ordered NbReS₃.₅Te₀.₅ (space group Pm) was studied in rVV10 (remark: doubtful: two programs disagree under rVV10), where its electron effective mass equals 1.58 mₑ. Within PBEsol, Sr₃In₂O₆ (space group I4/mmm) (biaxially strained by +0.75% in the (001) plane) is found to have an electron effective mass of 0.28 mₑ.